[PBEsol (partly with r2SCAN force constants) + T-matrix and Boltzmann transport] alpha-Ga2O3, interstitial Ni atom, charge state +2, 2 unpaired electrons, free-carrier scattering neglected, defect concentration 1 × 10²⁰ cm⁻³, directionally averaged (remark: the same calculation in r2SCAN missed its lab check on dopants that give free carriers; the defect's scattering is probably a little low; leaves out scattering by the defect's spin or reorientation): lattice thermal conductivity at 200 K = 18.9 W/(m K), lattice thermal conductivity at 400 K = 9.37 W/(m K), lattice thermal conductivity at 600 K = 6.43 W/(m K)
[r2SCAN+rVV10] otherwise clean Ge(001)-2×1 at ε∥ = −1.5%, reaction SiH2Cl* → SiHCl* + H* (decomposition of an adsorbed fragment; the group's H moves to a surface Ge atom that is three or more bonds from its site, and its Si atom bonds to a surface Ge atom that is two bonds from its site) at the two atoms of one dimer (Ge-SiH2Cl and Ge-Cl), cell cross-section 2.48 nm² parallel to the surface (remark: other bonds change too; the reference surface relaxed to a lower form; the surface rearranged as it relaxed): zero-point correction to the activation barrier = -0.06 eV
[r2SCAN on HSE06 geometries] alpha-quartz SiO2 (P3_221, #154), Si-site Sn next to an interstitial Cu atom, charge +2, spin 1/2, about C1 symmetry, nucleus: O with 2 Si at 1.65 to 1.67 Å and 1 Cu at 2.22 Å, 2.22 Å from the atom with the most spin (remark: the sign means little, as η is near 1): quadrupole coupling eQVzz/h of ¹⁷O = -4.31 MHz
[r2SCAN molecular dynamics] initially bare Al(111), then modified (added F: 3.6 per nm²), recoil ejection of AlF from the surface, kick along the outward normal to the group AlF as a whole, which has 3 Al-Al and 2 Al-F bonds to the surface and whose Al lies 1.57 Å below the highest atom, 0.83 nm² cell at 0 K, one trajectory after a recoil of 5.645 eV: magnetic moment within the AlF's atomic spheres (at 12.34 fs) = 0.00 μB, magnetic moment within the AlF's atomic spheres (at 24.54 fs) = 0.00 μB, magnetic moment within the AlF's atomic spheres (at 40.47 fs) = 0.23 μB, magnetic moment within the AlF's atomic spheres (at 69.89 fs) = 0.00 μB, magnetic moment within the AlF's atomic spheres (at 112.39 fs) = 0.00 μB, magnetic moment within the AlF's atomic spheres (at 167.96 fs) = 0.00 μB
[rev-vdW-DF2] Ru(dmpd)2 adsorbed on Ru(10-15) precovered with 11.8 H per nm², 1.69 nm² cell, dmpd: 2,4-dimethylpentadienyl (remark: this method missed its lab check on clean surfaces; an adsorbed state may be short-lived): adsorption energy (negative if bound) = -2.34 eV
[rev-vdW-DF2] C2H5 adsorbed on Rh(111) precovered with 1.9 (EtCp) per nm², 1.57 nm² cell (remark: this method missed its lab check on clean surfaces): formation energy (against CH4(g) and H2(g)) = 1.06 eV
[r2SCAN meta-GGA] 4H-SiC, Si-site B next to Si-site P, 4H polytype, charge 0, Cs symmetry, local vibrational mode: the highest of 3 found about its light atoms, mostly of atoms other than the defect's P and B, in a phonon gap (remark: the defect has a further local mode, which wasn't calculated): share of the mode's kinetic energy (on a C 1.82 Å from the defect's P, the higher in share of 2 such) = 0.28, share of the mode's kinetic energy (on a C 1.82 Å from the defect's P, the lower in share of 2 such) = 0.27, share of the mode's kinetic energy (on a C 1.85 Å from the defect's P) = 0.14
[HSE06 hybrid DFT] Si, substitutional Au dopant next to an interstitial Li atom, charge 0, spin 1, about C3v symmetry, nucleus: Li with 9 Si at 2.47 to 2.76 Å and 1 Au at 2.48 Å, part of the defect, 2.48 Å from the atom with the most spin (remark: the ground state is unsure): isotropic ⁷Li hyperfine coupling a = -1.69 MHz, axial ⁷Li hyperfine coupling b (A∥ = a + 2b) = 0.14 MHz, quadrupole coupling eQVzz/h of ⁷Li = 0.14 MHz, net spin on the atom (in its Voronoi cell) = 0.031 electrons, net p spin on the atom (in its PAW sphere) = 0.001 electrons
[r2SCAN meta-GGA] an extra Co atom in amorphous In2O3, charge -1, Fermi level at mid-gap, mean over cells' lowest sites (remark: not checked against measurements; a learned potential made the glass; charge or spin leaves the guest in some cells): solution energy (against bulk Co) = 0.72 eV, solution energy (against a free Co atom) = -3.90 eV
[PBE0-D4//rev-vdW-DF2] solid Ga2(tmeda)(Me)6, molecular crystal in the P21/c structure, primitive cell of 2 formula units (remark: the same calculation in rev-vdW-DF2 missed its lab check on differences between like compounds; melting and decomposition are ignored; this method overstates metal-organics' vapor pressures, on average over tenfold; a very soft mode may overstate the entropy and pressure): log10 of the vapor pressure in Pa (25 °C) = -0.7, log10 of the vapor pressure in Pa (50 °C) = 0.7
[r2SCAN meta-GGA] amorphous Ga-Zn oxide (Ga:Zn = 2:1), O atom (bonded to 2 Ga and 1 Zn; 3.06 Å from the defect) at interstitial H (charge -1; as a hydroxyl; nearest metals Ga at 2.5 Å, Zn at 2.6 Å, Ga at 2.7 Å, Zn at 2.7 Å and Zn at 2.9 Å) (remark: such values missed their lab check; a learned potential made the glass; metals trap two of the electrons; includes a lasting rearrangement of the glass): quadrupole coupling C_Q of ¹⁷O = 4.90 MHz, field-gradient asymmetry η = 0.62
[r2SCAN+rVV10] bare molybdenum (110) substrate, band of the skeletal bend at CH bonded to two C and two Mo (mixed with the skeletal bend at C bonded to two C, Mo and N; the higher in wavenumber of 2 such; one mode per cell) at the reacting site after the step aniline → NHPh* + H* (aniline dissociates at a bond to H), cell covering 1.1 square nanometres (remark: not checked against measurements; the product may have lower forms): infrared intensity (per cell, field normal to the surface) = 0.7 km/mol